Calculated properties

When a Ti atom (bonded to 1 O at 2.00 Å and 5 N at 2.07 to 2.21 Å; 2.5 Å from the defect's centre; in the electrode's outer plane) at interstitial H (2.4 Å into the amorphous HfO2 from the electrode's outer plane) in a stack of metal-insulator-metal stack (amorphous HfO₂, TiN(001) electrodes, O excess of 5.2 atoms/nm²) is calculated with PBEsol ΔSCF on r2SCAN geometries (remark: atoms' shifts narrowly missed their lab check; one small model of the interface; the stack has a lower, rebuilt form), the change in the same atom's Ti 2p binding energy on introducing the defect is 0.00 eV, the Ti 2p binding-energy shift excluding final-state screening, vs. the same atom with no defect is 0.52 eV and the final-state component of the Ti 2p CLS vs. the same atom in the defect-free cell is -0.52 eV. When a Ti atom (bonded to 1 O at 1.97 Å and 5 N at 2.08 to 2.18 Å; 4.2 Å from the defect's centre; in the electrode's outer plane) at H on O's site (2.0 Å into the monoclinic ZrO2(010) from the electrode's outer plane) in a stack of TiN(001)/m-ZrO₂(010)/TiN(001) stack with 5.5 extra O atoms per nm² is calculated with LAK ΔSCF on r2SCAN geometries (remark: atoms' shifts narrowly missed their lab check; one small model of the interface; includes a wider rearrangement of the stack; atoms move off their sites), the change in the same atom's Ti 2p binding energy on introducing the defect is -0.60 eV. We ran r2SCAN ΔSCF on a Ti atom (bonded to 6 O at 1.89 to 2.21 Å and 1 N at 2.16 Å; bonded to the added O; 2.0 Å into the amorphous Al2O3 from the electrode's outer plane) at interstitial O (2.1 Å into the amorphous Al2O3 from the electrode's outer plane) in a stack of amorphous Al2O3 between TiN(001) electrodes with 5.2 more O per nm² (remark: atoms' shifts narrowly missed their lab check; one small model of the interface; the stack has a lower, rebuilt form; includes a wider rearrangement of the stack; atoms move off their sites; a final state screened by an electron from the metal, up to 1 eV under the poorly screened one) and found that its change in the same atom's Ti 2p binding energy on introducing the defect is 0.58 eV. We ran r2SCAN ΔSCF on substitutional fluorine on the oxygen site neighboring substitutional fluorine on the oxygen site in rutile titanium dioxide (P4₂/mnm, No. 136) (charge +2, atom: Ti with 5 O at 1.84 to 1.94 Å and 1 F at 2.11 Å, 2.1 Å from the defect) (remark: such values missed their lab check, which had only other elements) and found that its Ti 2p core-level binding energy shift from the defect-free crystal is -0.01 eV, its initial-state Ti 2p binding-energy shift with respect to the pristine crystal is -0.08 eV and its final-state contribution to the Ti 2p core-level shift relative to the perfect crystal is 0.07 eV.